formula	case	method	carbon 1s ionisation energy referred to the vacuum level and calibrated against one measured line [eV]	E<sub>B</sub>(C 1s) − E<sub>B</sub>(C 1s of C bonded to 4 H in gas-phase CH<sub>4</sub>) [eV]
gaseous isobutane	C atom (bonded to 3 H and C; one of 3 alike), one molecule in free space	HSE06 ΔSCF on r2SCAN+rVV10 geometries	290.40	-0.44